Calculated properties

ordered WSe1.5Te0.5 (space group P-1) / rev-vdW-DF2 / lattice constant a 3.361 Å / lattice constant b 5.806 Å / lattice constant c 13.80 Å